Calculated properties

1. amorphous Ta2O5 with 4.7 OH per nm², carrying the product of O-H* + RuCp2 → O-Ru(C5H5)* + CpH, reaction Ru(C5H5)* + H2 → RuH(C5H5)* + H* (with that H on an atom that held the fragment), 1.27 nm² cell: HSE06-D3(BJ)//r2SCAN+rVV10 (remark: not checked against measurements; one patch of a glass that a learned potential made; the slab has a lower form) TS energy relative to separated reactants 0.73 eV, ΔE_rxn (separated reactants → adsorbed products) -0.10 eV
2. clean Mo(110), reaction Mo(CO)6 → Mo(CO)5* + CO* at a full inhibitor layer of acetic acid (bound by AcOH → C2H3O* + O* + ½ H2; 3.9 per nm²), cell footprint 1.54 nm²: optB88-vdW//r2SCAN+rVV10 (remark: not checked against measurements; from a constrained structure, not a true saddle; other bonds change too) TS energy relative to separated reactants 0.74 eV, ΔE‡ (from the adsorbed state) 1.43 eV, change in transition-state energy on inhibition, inhibited minus uninhibited, most favourable site on each surface 5.06 eV
3. non-crystalline HfO2 with 6.7 surface OH groups per square nanometer, reaction O-H* + Hf(NMe2)4 → O-Hf(NMe2)3* + HNMe2 (Hf(NMe2)4 = tetrakis(dimethylamido)hafnium) at a full inhibitor layer of FC6H4NH2 (bound by FC6H4NH2 + OH* → C6H5NF* + H2O; 3.3 per nm²), cell footprint 1.19 nm²: optB88-vdW//r2SCAN+rVV10 (remark: not checked against measurements; a surface atom is drawn up, over an unknown barrier; from a constrained structure, not a true saddle; one patch of a glass that a learned potential made; the inhibitors move aside, over an unknown barrier) TS energy relative to separated reactants 0.03 eV, ΔE‡ (from the adsorbed state) 1.16 eV, change in transition-state energy on inhibition, inhibited minus uninhibited, most favourable site on each surface 2.04 eV
4. clean W(110), reaction Hf(NEtMe)4 → C12H31HfN4* + H* (by C-H scission; Hf(NEtMe)4 = tetrakis(ethylmethylamido)hafnium) at a full inhibitor layer of aniline (bound by aniline → C6H6N* + ½ H2; 2.7 per nm²), less one molecule per cell,, cell footprint 1.48 nm²: rev-vdW-DF2//r2SCAN+rVV10 (remark: not checked against measurements; an unconfirmed saddle) TS energy relative to separated reactants -0.49 eV, ΔE‡ (from the adsorbed state) 0.57 eV, change in transition-state energy on inhibition, inhibited minus uninhibited, most favourable site on each surface 2.34 eV
5. amorphous SiO2 with 4.1 OH per nm², reaction O-H* + MoO2Cl2 → O-MoO2Cl* + HCl at a full inhibitor layer of (dimethylamino)dimethyl(3,3,3-trifluoropropyl)silane (bound by SiMe2(C2H4CF3)(NMe2) + H* → SiC5H10F3* + C2H7N; 2.1 per nm²), less one molecule per cell,, 1.45 nm² cell: rev-vdW-DF2//r2SCAN+rVV10 (remark: not checked against measurements; one patch of a glass that a learned potential made; the slab has a lower form) TS energy relative to separated reactants 0.22 eV, ΔE‡ (from the adsorbed state) 0.84 eV, ΔE_rxn (separated reactants → adsorbed products) 0.01 eV, reaction energy from the separated reactants to the separated products 0.02 eV
6. clean Ru(0001), reaction HfCl4 → HfCl3* + Cl* at a full inhibitor layer of 1,3-diisopropylimidazol-2-ylidene (bound by IiPr → C9H15N2* + ½ H2; 1.9 per nm²), less one molecule per cell,, cell footprint 1.57 nm²: r2SCAN+rVV10 (remark: not checked against measurements) TS energy relative to separated reactants -3.15 eV, ΔE‡ (from the adsorbed state) 0.12 eV, change in transition-state energy on inhibition, inhibited minus uninhibited, most favourable site on each surface -0.33 eV, ΔE_rxn (separated reactants → adsorbed products) -3.23 eV
7. TiN(100) (clean surface), reaction [C2H6N]* + Mo(CO)6 → [C2H6N]Mo(CO)5* + CO at a full inhibitor layer of bis(dimethylamino)dimethylsilane (bound by SiMe2(NMe2)2 → SiC4H12N* + C2H6N*; 1.1 per nm²), cell footprint 1.78 nm²: r2SCAN+rVV10 (remark: not checked against measurements; an unconfirmed saddle) TS energy relative to separated reactants 1.35 eV, ΔE‡ (from the adsorbed state) 2.11 eV
8. disordered RuO2 on Ru(0001) with an OH density of 3.8 nm⁻² (ruthenium native-oxide model), reaction O-H* + Ru(chd)(CO)3 → O-Ru(CO)3(chd·H)* (Ru(chd)(CO)3 = tricarbonyl(1,3-cyclohexadiene)ruthenium), cell footprint 1.57 nm²: r2SCAN+rVV10 (remark: this method missed its lab check on barriers; one patch of a glass that a learned potential made; other bonds change too) TS energy relative to separated reactants 0.15 eV, maximum activation energy from any minimum along the reaction path 1.87 eV
9. hydroxyl-covered wurtzite ZnO(0001) (bridging OH coverage 5.6 nm⁻²), reaction Ru(EtCp)2 → Ru(EtCp)* + EtCp* (Ru(EtCp)2 = bis(ethylcyclopentadienyl)ruthenium) at a full inhibitor layer of butanethiol (bound by BuSH + OH* → C4H9S* + H2O; 5.5 per nm²), cell footprint 1.44 nm²: optB88-vdW//r2SCAN+rVV10 (remark: not checked against measurements; from a constrained structure, not a true saddle; the polar slab has an unscreened field) TS energy relative to separated reactants 9.63 eV, ΔE‡ (from the adsorbed state) 10.29 eV, change in transition-state energy on inhibition, inhibited minus uninhibited, most favourable site on each surface 9.29 eV
10. non-crystalline Al2O3 with 7.2 surface OH groups per square nanometer, reaction MoCl5 → MoCl4* + Cl* at a full inhibitor layer of (dimethylamino)dimethyl(3,3,3-trifluoropropyl)silane (bound by SiMe2(C2H4CF3)(NMe2) + H* → SiC5H10F3* + C2H7N; 1.8 per nm²), cell footprint 1.11 nm²: HSE06-D3(BJ)//r2SCAN+rVV10 (remark: not checked against measurements; an unconfirmed saddle; one patch of a glass that a learned potential made; other bonds change too; the slab has a lower form) TS energy relative to separated reactants 0.03 eV, change in transition-state energy on inhibition, inhibited minus uninhibited, most favourable site on each surface 1.99 eV
11. clean Cu(111), reaction Co(CO)3(NO) → Co(CO)2(NO)* + CO* at a full inhibitor layer of butanethiol (bound by BuSH → C4H9S* + ½ H2; 6.1 per nm²), cell footprint 1.48 nm²: rev-vdW-DF2//r2SCAN+rVV10 (remark: not checked against measurements; from a constrained structure, not a true saddle; the inhibitors move aside, over an unknown barrier) TS energy relative to separated reactants 3.60 eV, ΔE‡ (from the adsorbed state) 3.90 eV, change in transition-state energy on inhibition, inhibited minus uninhibited, most favourable site on each surface 4.02 eV
12. a-MoO3 with 4.1 OH/nm² (Mo native oxide model), reaction O-H* + Ru(tmm)(CO)3 → O-Ru(CO)3(tmm·H)* (Ru(tmm)(CO)3 = tricarbonyl(trimethylenemethane)ruthenium) at a full inhibitor layer of ethanol (bound by EtOH + OH* → C2H5O* + H2O; 3.4 per nm²), cell footprint 1.46 nm²: HSE06-D3(BJ)//r2SCAN+rVV10 (remark: not checked against measurements; from a constrained structure, not a true saddle; one patch of a glass that a learned potential made) TS energy relative to separated reactants 0.17 eV, ΔE‡ (from the adsorbed state) 0.93 eV, change in transition-state energy on inhibition, inhibited minus uninhibited, most favourable site on each surface 0.18 eV
13. bare Ir(111), reaction HfCp(NMe2)3 → C11H22HfN3* + H* (by C-H scission; HfCp(NMe2)3 = (cyclopentadienyl)tris(dimethylamido)hafnium), 1.02 nm² cell: optB88-vdW//r2SCAN+rVV10 (remark: r2SCAN+rVV10 missed its lab check on barriers; crowded by its periodic images) TS energy relative to separated reactants -2.05 eV
14. amorphous Si3N4 with 4.3 NH2 and 4.3 NH per nm², carrying the product of CoCp(CO)2 → Co(C5H5)(CO)* + CO, reaction Co(C5H5)(CO)* + H2 → CoH(CO)* + CpH, cell footprint 1.16 nm²: rev-vdW-DF2//r2SCAN+rVV10 (remark: not checked against measurements; a spin crossing wasn't calculated; its edge-sharing tetrahedra may be unusually reactive; one patch of a glass that a learned potential made; the precursor's own reaction is doubtful; the reference surface relaxed to a lower form; the slab has a lower form) TS energy relative to separated reactants 1.66 eV
15. bare CoSi2(111), ending in a Si-Co-Si trilayer, reaction Ru(tmm)(CO)3 → Ru(tmm)(CO)2* + CO* (Ru(tmm)(CO)3 = tricarbonyl(trimethylenemethane)ruthenium) at a full inhibitor layer of (dimethylamino)trimethylsilane (bound by SiMe3(NMe2) → SiC5H14N* + H*; 2.7 per nm²), less one molecule per cell,, 1.10 nm² cell: rev-vdW-DF2//r2SCAN+rVV10 (remark: not checked against measurements; the top may be a constrained point on the way into the layer) TS energy relative to separated reactants 0.65 eV, change in transition-state energy on inhibition, inhibited minus uninhibited, most favourable site on each surface 2.13 eV
16. distorted cubic TaN(100), bare, reaction Ru(C6H6)(chd) → C12H13Ru* + H* (by C-H scission, on the surface's metal atoms; Ru(C6H6)(chd) = (benzene)(1,3-cyclohexadiene)ruthenium), cell footprint 1.54 nm²: optB88-vdW//r2SCAN+rVV10 (remark: r2SCAN+rVV10 missed its lab check on barriers; a higher saddle may lie on the way; a lower path may exist; a structure isn't fully relaxed; its electronic state is in doubt; the ideal slab's distortion is peculiar to this cell) TS energy relative to separated reactants -1.45 eV
17. clean Pt(111), reaction [C4H10O3P]* + Ru(tmm)(CO)3 → [C4H10O3P]Ru(tmm)(CO)2* + CO (Ru(tmm)(CO)3 = tricarbonyl(trimethylenemethane)ruthenium) at a full inhibitor layer of butylphosphonic acid (bound by BuPO3H2 → PC4H10O3* + ½ H2; 4.8 per nm²), cell footprint 1.67 nm²: r2SCAN+rVV10 (remark: not checked against measurements; an unconfirmed saddle) TS energy relative to separated reactants 1.30 eV, ΔE‡ (from the adsorbed state) 1.67 eV
18. hydroxyl-covered hexagonal La2O3(0001) (OH coverage 10.0 nm⁻²), reaction Ru(tmm)(CO)3 → Ru(tmm)(CO)2* + CO (Ru(tmm)(CO)3 = tricarbonyl(trimethylenemethane)ruthenium), cell footprint 1.20 nm²: rev-vdW-DF2//r2SCAN+rVV10 (remark: r2SCAN+rVV10 missed its lab check on barriers; a lower path may exist; other bonds change too; the slab has a lower form; the surface has many forms, and lower ones may exist) TS energy relative to separated reactants 1.01 eV
19. wurtzite CoO(0001) with 5.7 bridging OH per nm² (a model of cobalt's native oxide), reaction [C4H9O3P]H* + MoCl5 → [C4H9O3P]MoCl4* + HCl at a full inhibitor layer of butylphosphonic acid (bound by BuPO3H2 → PC4H10O3* + H*; 2.8 per nm²), 1.40 nm² cell: r2SCAN+rVV10 (remark: not checked against measurements; an unconfirmed saddle; its electronic state is in doubt) TS energy relative to separated reactants -1.22 eV, ΔE‡ (from the adsorbed state) 0.72 eV